DFT results

crystal, space group, system, theory, mean atomic volume [Å^3/atom]
TiMo2WSe8, P3m1, -, HSE06+D3(BJ), 19
Cu13Pd2, P-1, -, GFN1-xTB (tight binding), 14
beta-krypton difluoride, P42/mnm, under 1 GPa pressure, HSE06+D3, 20
rhenium hexafluoride, R-3, -, rVV10, 14